DFT results

| formula | system | method | remark | minimum He ion energy to give the threshold recoil [eV] | minimum Ne ion energy to give the threshold recoil [eV] | minimum Ar ion energy to give the threshold recoil [eV] | minimum Kr ion energy to give the threshold recoil [eV] | minimum Xe ion energy to give the threshold recoil [eV] | minimum electron energy to give the threshold recoil [keV] |
|---|---|---|---|---|---|---|---|---|---|
| aminated monoclinic HfO2(001), with 3.8 bridging NH2 and 3.8 bridging OH per nm², then modified (NH2 replaced by Br: 0.9 per nm²) | recoil ejection of Br from the surface, kick along the outward normal to the Br atom, which has 1 Br-Hf bond to the surface and lies 0.19 Å below the highest atom, 1.06 nm² cell at 0 K | r²SCAN molecular dynamics | not checked against measurements; it probably comes clear as an ion, and the cost of making it neutral is counted; from the kinematics of one elastic head-on hit from behind, so not a sputtering threshold | 32.0 | 9.04 | 6.55 | 5.82 | 6.19 | 180 |